Calculated properties

| Crystal | Symmetry | Theory | Result |
|---|---|---|---|
| Au2Co3Ta2 | R-3m | r2SCAN | main component Vzz of the EFG tensor at Ta 23.6 ×10²¹ V/m²; EFG asymmetry parameter η at the Ta site 0.00; absolute value of eQV_zz/h at the tantalum nucleus 1811 MHz; highest zero-field quadrupole resonance frequency of the Ta nuclei 388 MHz |
| YCoO3 | Pnma | r2SCAN+U | main component Vzz of the EFG tensor at Y -6.59 ×10²¹ V/m²; EFG asymmetry parameter η at the Y site 0.12; main component Vzz of the EFG tensor at Co -1.47 ×10²¹ V/m²; EFG asymmetry parameter η at the Co site 0.88; absolute value of eQV_zz/h at the cobalt nucleus 14.9 MHz; highest zero-field quadrupole resonance frequency of the Co nuclei 2.93 MHz |
| MoTlLiO4 | Cm | r2SCAN | main component Vzz of the EFG tensor at Li -0.048 ×10²¹ V/m²; EFG asymmetry parameter η at the Li site 0.27; absolute value of eQV_zz/h at the lithium nucleus 0.046 MHz; highest zero-field quadrupole resonance frequency of the Li nuclei 0.023 MHz; main component Vzz of the EFG tensor at Tl -7.66 ×10²¹ V/m²; EFG asymmetry parameter η at the Tl site 0.15 |
| potassium tricyanomethanide | P-1 | r2SCAN | main component Vzz of the EFG tensor at K -0.54 ×10²¹ V/m²; EFG asymmetry parameter η at the K site 0.61; absolute value of eQV_zz/h at the potassium nucleus 0.784 MHz; highest zero-field quadrupole resonance frequency of the K nuclei 0.416 MHz |
| RbIBr3 | Pmmn | r2SCAN+rVV10 | main component Vzz of the EFG tensor at Rb -3.17 ×10²¹ V/m²; EFG asymmetry parameter η at the Rb site 0.05; absolute value of eQV_zz/h at the rubidium nucleus 10.2 MHz; highest zero-field quadrupole resonance frequency of the Rb nuclei 5.11 MHz; main component Vzz of the EFG tensor at I 116 ×10²¹ V/m²; EFG asymmetry parameter η at the I site 0.97 |
| NbRbCsF6 | P-31c | r2SCAN | main component Vzz of the EFG tensor at Cs 11.9 ×10²¹ V/m²; EFG asymmetry parameter η at the Cs site 0.00; absolute value of eQV_zz/h at the cesium nucleus 0.987 MHz; highest zero-field quadrupole resonance frequency of the Cs nuclei 0.212 MHz; main component Vzz of the EFG tensor at Rb 4.17 ×10²¹ V/m²; EFG asymmetry parameter η at the Rb site 0.00 |
| ordered Rb0.5Na0.5CaCl3 | R3 | r2SCAN+rVV10 | main component Vzz of the EFG tensor at Rb 3.84 ×10²¹ V/m²; EFG asymmetry parameter η at the Rb site 0.00; absolute value of eQV_zz/h at the rubidium nucleus 12.4 MHz; highest zero-field quadrupole resonance frequency of the Rb nuclei 6.20 MHz; main component Vzz of the EFG tensor at Na 0.187 ×10²¹ V/m²; EFG asymmetry parameter η at the Na site 0.00 |
| RePOCl8 | Pnma | r2SCAN+rVV10 | main component Vzz of the EFG tensor at O 10.6 ×10²¹ V/m²; EFG asymmetry parameter η at the O site 0.25; absolute value of eQV_zz/h at the oxygen nucleus 6.57 MHz; highest zero-field quadrupole resonance frequency of the O nuclei 1.95 MHz |